First-principles data

With r2SCAN+SOC, we obtain for Pb$_{2}$HfTiO$_{6}$ (I4mm) a spin-orbit-induced spin splitting in the valence band of 12 meV, a spin-splitting parameter α of the valence band of 0.38 eV Å, a SOC-induced conduction-band spin splitting of 24 meV and a spin-splitting strength α in the conduction band of 0.46 eV Å. With r2SCAN+SOC, we obtain for Cs$_{2}$Li$_{2}$CeO$_{4}$ (C2/m) a spin-orbit-induced spin splitting in the valence band of 0.00 meV, a spin-splitting parameter α of the valence band of 0.00 eV Å, a SOC-induced conduction-band spin splitting of 0.00 meV and a spin-splitting strength α in the conduction band of 0.00 eV Å.